DFT results

We ran PBEsol ΔSCF on r²SCAN+rVV10 geometries on a surface Rh atom (bonded to H and 9 Rh, and to C of the adsorbate; level with the adsorbate-free surface's top heavy atom) beside reacted SiMe3Cl (split into C2H6Si (on Rh), CH3 (on Rh) and Cl (on Rh)) on adsorbate-free Rh(111) (adsorption density 1.01 nm⁻²) (remark: its lab check passed, but had no case like this; other products may be lower) and found that its core-level Rh 3d5/2 binding energy (from the Fermi level, calibrated to one measured line) is 307.04 eV and its core-level Rh 3d5/2 binding-energy shift (relative to the substrate's own line) is -0.18 eV.

We ran HSE06 on lithium at the indium position in cubic indium(III) oxide (charge -1, spin 1/2, on the In site with 6 O at a mean 2.19 Å, about C1 symmetry, nucleus: O with 1 Li at 2.09 Å and 3 In at 2.15 to 2.18 Å, 2.92 Å from the atom with the most spin) (remark: this charge is never the stable one) and found that its principal ¹⁷O hyperfine value (smallest in size) is 0.77 MHz, its principal ¹⁷O hyperfine value (middle in size) is 1.16 MHz, its principal ¹⁷O hyperfine value (largest in size) is -18.4 MHz and its core-polarization part of the isotropic ¹⁷O hyperfine coupling is 5.28 MHz.

We ran one-shot HSE06 on r²SCAN+rVV10 orbitals and geometries on an unsupported 8-cation-layer (101) slab cleaved from ferroelectric o-Hf₀.₅Zr₀.₅O₂ (Pca21) (polar c axis, alternating Hf/Zr planes, 3 × (O → 2 F) per 37 Å² surface cell on each side) (remark: not checked against measurements; the k-mesh can miss a band edge) and found that its ionisation energy (polarization's positive face) is 9.61 eV, its ionisation energy (polarization's negative face) is 10.57 eV, its electron affinity (polarization's positive face) is 4.00 eV, its electron affinity (polarization's negative face) is 4.95 eV and its calculated band gap (counting any surface states) is 5.6 eV.

When the gas-phase dissociation BCl2(NMe3) → BCl2 + NMe3 is calculated with PBE0-D3(BJ)//ωB97X-D3(BJ) (remark: not checked against measurements), the bond dissociation energy at 0 K is 1.46 eV.

We ran PBE0-D3(BJ)//ωB97X-D3(BJ) on the gas-phase ligand exchange WF6 + BH3 → WHF5 + BH2F (remark: not checked against measurements) and found that its transition-state enthalpy at 298 K (relative to the separated reactants, singlet path, step 1 of 2) is 27.3 kJ/mol.

We ran r²SCAN+rVV10//rev-vdW-DF2 on the reaction SiICH3* → SiCH3* + I* on Si-terminated TiSi(210) (axes b < c < a) (remark: the same calculation in rev-vdW-DF2 missed its lab check; the top lies below the separated reactants or products) and found that its activation barrier from the adsorbed reactant is 0.18 eV.

When a parallel bilayer of PtS2 on H-MoTe2 in AbA CaB stacking (sites lettered from the bottom, anions in capitals, strained to a common lattice) is calculated with r²SCAN+rVV10 (remark: not checked against measurements), the valence band maximum relative to the vacuum above (at K) is -5.274 eV, the share of the valence band maximum on layer 1 from the bottom is 99 %, the share of the valence band maximum on layer 2 from the bottom is 1 %, the conduction band minimum relative to the vacuum above (at 0.70 of the way from Γ to K) is -4.664 eV, the share of the conduction band minimum on layer 1 from the bottom is 5 % and the share of the conduction band minimum on layer 2 from the bottom is 95 %.

When an In atom (neighbours O at 2.01, 2.14 and 2.23 Å; nearest metal Zn at 2.61 Å; 2.96 Å from the defect) with the most spin in its sphere at an O vacancy holding one H (charge 0; as H on metal; the missing O was bonded to 3 In and 1 Ga; nearest metals Ga at 1.9 Å, In at 2.6 Å, In at 2.6 Å, In at 3.2 Å and Ga at 3.2 Å) in low-density a-InGaZnO₄ (ρ = 5.53 g/cm³) is calculated with LAK on r²SCAN geometries (remark: a learned potential made the glass; this form is never the stable one in HSE06), the net s spin on the atom (in its PAW sphere) is 0.154 electrons, the net p spin on the atom (in its PAW sphere) is 0.107 electrons and the net d spin on the atom (in its PAW sphere) is -0.002 electrons.

When a slab model of the tetragonal ZrO₂ (110) surface (P42/nmc, free-standing, 6 cation layers) (hkl in the 3.6 × 3.6 × 5.2 Å cell setting, 1 NH₃/26 Å² adsorbed on each face) is calculated with one-shot HSE06 on r²SCAN+rVV10 orbitals and geometries (remark: not checked against measurements; it may have no barrier to the lower form; sensitive to the arrangement of H; only metastable; the k-mesh can miss a band edge), the ionisation energy (face with the higher vacuum level) is 6.95 eV, the ionisation energy (face with the lower vacuum level) is 6.90 eV, the electron affinity (face with the higher vacuum level) is 1.61 eV, the electron affinity (face with the lower vacuum level) is 1.57 eV and the calculated band gap (counting any surface states) is 5.3 eV.

We ran rev-vdW-DF2//r²SCAN+rVV10 on the reaction O-H* + Ru(acac)3 → O-Ru(acac)2* + Hacac (Ru(acac)3 = tris(acetylacetonato)ruthenium) at a full inhibitor layer of (dimethylamino)trimethylsilane (bound by SiMe3(NMe2) + H* → SiC3H9* + C2H7N; 2.8 per nm²) on amorphous SiO2 with 4.1 OH per nm² (1.45 nm² cell) (remark: not checked against measurements; from a constrained structure, not a true saddle; one patch of a glass that a learned potential made; the slab has a lower form) and found that its transition-state energy (relative to the separated reactants) is 3.26 eV.

When the cleavage of the bond to Cl in SiClN(C(CH₃)(NCH(CH₃)₂))(CH(CH₃)₂)* yielding SiN(C(CH₃)(NCH(CH₃)₂))(CH(CH₃)₂)* and one Cl adatom on the Ni-terminated δ-Ni₂Si(100) slab (bulk axes b < a < c) is calculated with harmonic transition-state theory on RPBE//rev-vdW-DF2 (remark: the surface itself rearranges), the log10 of the backward rate constant in s⁻¹ (300 °C, per site at unit coverages) is 5.0.

We ran r2SCAN on the •Ga≡N3 defect near the SiO₂/GaN(1-100) interface (located in GaN, interface 2 at a distance of 0.7 Å) (remark: one site in one model; one charge is only metastable; the same calculation in HSE06 failed its lab check on Si and SiC) and found that its transition level above valence band of GaN (0/-1) is 3.16 eV.

We ran rev-vdW-DF2 on the step in which adsorbed MoO₂Br₂ and adsorbed Al react to give adsorbed MoO₂Br and adsorbed AlBr on Mo(111) and found that its Mo-Br distance in the transition state (breaking bond) is 3.82 Å, its Br-Al distance in the transition state (forming bond) is 2.77 Å, its magnitude of the transition state's imaginary frequency (rigid slab) is 38 cm-1, its net Bader charge on the adsorbate in the transition state is -1.55 e and its zero-point correction to the forward barrier is -0.02 eV.

When an O atom (bonded to 1 H at 0.98 Å, 1 Ga at 1.86 Å and 1 In at 2.10 Å; bonded to the added H; 1.3 Å into the amorphous InGaZnO4 from the interface) at an O vacancy with added 2 H (charge +4; 0.8 Å into the amorphous SiO2 from the interface) in a stack of amorphous SiO2 on amorphous InGaZnO4 is calculated with r²SCAN ΔSCF on HSE06 geometries (remark: atoms' shifts narrowly missed their lab check; one small model of the interface; includes a wider rearrangement of the stack; the passivant doesn't stay bonded at the defect), the core-level O 1s binding-energy shift (relative to the mean line inside the amorphous InGaZnO4 without the defect) is 2.50 eV.

We ran r²SCAN+rVV10 on H-covered Pt(111) at a coverage of 7.5 H atoms/nm², starting from the clean surface (0.80 nm² surface cell) (remark: r2SCAN+rVV10's magnetism here may be an artefact) and found that its mean Bader charge before the modification (surface Pt bonded to 1 H of the added atoms) is -0.05 e, its mean Bader charge after the modification (surface Pt bonded to 1 H of the added atoms) is -0.01 e, its mean length of the intact back bonds to Pt before the modification (surface Pt bonded to 1 H of the added atoms) is 2.782 Å and its mean length of the intact back bonds to Pt after the modification (surface Pt bonded to 1 H of the added atoms) is 2.795 Å.

When the gas-phase dissociative electron attachment e⁻ + SiCl3(OiPr) → SiCl3 + OiPr⁻ is calculated with ωB97M-V//ωB97X-D3(BJ) (remark: not checked against measurements), the thermochemical threshold energy at 0 K is 3.42 eV.

When cleavage of the AlH₂–OH bond in gas-phase AlH₂(OH) is calculated with CCSD(T)//ωB97X-D3(BJ) (remark: not checked against measurements), the bond dissociation energy at 0 K is 5.58 eV.

When the reaction [C4H9O3P]H* + HfCp(NMe2)3 → [C4H9O3P]Hf(C5H5)(NMe2)2* + HNMe2 (HfCp(NMe2)3 = (cyclopentadienyl)tris(dimethylamido)hafnium) at a full inhibitor layer of butylphosphonic acid (bound by BuPO3H2 → PC4H10O3* + ½ H2; 5.4 per nm²), less one molecule per cell, on clean copper (111) surface (1.48 nm² supercell) is calculated with rev-vdW-DF2//r²SCAN+rVV10 (remark: not checked against measurements; the reference layer relaxed to a lower form), the reaction energy (from the separated reactants to the adsorbed products) is 1.50 eV.

When the electron-induced heterolytic cleavage IrHF₃ → IrF₃⁺ + H⁻ in the gas phase is calculated with r²SCAN-D4//ωB97X-D3(BJ) (remark: not checked against measurements; includes a large, rough spin-orbit shift; a ground state's spin is unsure), the thermochemical threshold energy at 0 K is 12.50 eV.

We ran r²SCAN+rVV10 on Ta on W(110) in pseudomorphic registry (3 ML) and found that its work function is 5.13 eV, its shortest distance from the first layer to substrate W is 2.80 Å, its Bader charge per atom of the first layer is 0.23 e, its magnitude of the top layer's Hirshfeld spin moment per atom is 0.00 μB and its top layer's d-band centre relative to the Fermi level is 1.29 eV.

We ran PBEsol + Boltzmann transport with a constant relaxation time on tetragonal Ge₃Mo₅ (I4/mcm) (r2SCAN-relaxed structure) (remark: the same calculation in r2SCAN missed its lab check on Hall coefficients for a constant mean free path) and found that its ordinary weak-field Hall coefficient at 295 K (negative if electron-like) (field along a) is -3.48 ×10⁻¹⁰ m³/C, its ordinary weak-field Hall coefficient at 295 K (negative if electron-like) (field along c) is 3.19 ×10⁻¹⁰ m³/C and its ordinary weak-field Hall coefficient at 295 K (negative if electron-like) (averaged over directions) is -1.26 ×10⁻¹⁰ m³/C.

We ran PBEsol on the Σ13[001](320) symmetrical tilt grain boundary in body-centered cubic niobium (remark: the same calculation in r2SCAN missed its lab check) and found that its grain boundary energy is 0.999 J/m².

When the elementary step cyclo[C(CHCH₂)CHCHCHCH]* → cyclo[C(CHCH)CHCHCHCH]* + H* on the Ru(10-11) surface is calculated with rev-vdW-DF2 (remark: not checked against measurements), the reaction energy (each species adsorbed separately) is -0.28 eV.

We ran r²SCAN+rVV10 on tetragonal HfO₂ in P42/nmc with non-compensating O vacancies at 1.56% of the O sites (coherent with the polar phase's (111) plane at 0% biaxial strain, in its own energetically preferred orientation, Hf₃₂O₆₃ simulation cell) and found that its mean Born effective charge of Hf is 5.23 e and its mean Born effective charge of O is -2.66 e.

We ran r²SCAN on HSE06 geometries on nickel at the hafnium position in monoclinic hafnia (P2₁/c) (charge +2, spin 1, about C1 symmetry, nucleus: Hf with 7 O at 2.01 to 2.28 Å, 4.04 Å from the atom with the most spin) (remark: hardly checked against measurements for such a metal; a lower, rearranged state exists; the isotropic part lacks core polarization) and found that its isotropic ¹⁷⁷Hf hyperfine coupling a is -9.74 MHz and its axial ¹⁷⁷Hf hyperfine coupling b (A∥ = a + 2b) is 0.24 MHz.

We ran ωB97M-V/SMD//B3LYP-D4 with no outer waters on Sb(OH)₄(H₂O)₂⁺ (aq) (singlet with a distorted octahedral ligand arrangement) and found that its intrinsic atomic orbital charge on Sb is 2.44 e, its mean intrinsic atomic orbital charge per hydroxide ligand is -0.47 e, its mean intrinsic atomic orbital charge per water ligand is 0.23 e and its intrinsic atomic orbital charge on the most positive H is 0.458 e.

We ran r²SCAN+rVV10 on the surface obtained by adsorbing 4.6 HCl per nm² on the bare (111) face of bixbyite-structured Y₂O₃ (1.94 nm² surface cell) (remark: a rebuilt layer, which a real surface needn't reach; from a provisional projection) and found that its mean H-O ICOHP (added H bonded to 1 O) is -9.20 eV and its mean H-O bond order ICOBI (added H bonded to 1 O) is 0.78.

When O adsorbed on Al/Rh-terminated RhAl(110) (O coverage 10.6 atoms/nm² (8 per cell), most weakly bound adatom at its most stable site, the rest staying adsorbed) is calculated with rev-vdW-DF2 (remark: the layer reconstructs the surface, and other reconstructions may be lower), the vibrational frequency of O in the fixed host (lowest of three modes) is 243 cm⁻¹, the vibrational frequency of O in the fixed host (middle of three modes) is 277 cm⁻¹ and the vibrational frequency of O in the fixed host (highest of three modes) is 731 cm⁻¹.

When wurtzite GaN doped with 16.7% Gd on the cation sites ((0001) film, biaxial strain ε = 0%, one Ga₄₀Gd₈N₄₈ quasirandom cell, no domain walls) is calculated with r2SCAN (remark: the same calculation in r2SCAN+rVV10 missed its lab check), the piezoelectric constant d33,f of a clamped film (along its normal) is 3.97 pm/V.

When gaseous Cu(OAc) (name: (acetato)copper) is calculated with ωB97X-D3(BJ), the zero-point energy is 1.386 eV and the highest harmonic wavenumber is 3190 cm-1.

We ran PBE0-D3(BJ)//ωB97X-D3(BJ) on the electron-induced heterolytic cleavage RhH(PF₃)₄ → Rh(PF₃)₄⁺ + H⁻ in the gas phase (remark: not checked against measurements) and found that its thermochemical threshold energy at 0 K is 9.40 eV.

When monoclinic (P21/c) Hf0.5Zr0.5O2 with Ce on 6.25% of the cation sites (clamped to the polar phase's (001) plane at +2% biaxial strain, in its own lowest orientation, one quasi-random Hf15Zr15Ce2O64 cell) is calculated with LDA (remark: not checked against measurements), the energy relative to the polar Pca21 film is -61.7 meV per formula unit.